Computed values

At the HSE06 hybrid DFT level, triclinic La4W6O23Te (space group P1) shows a calculated energy gap of 2.87 eV.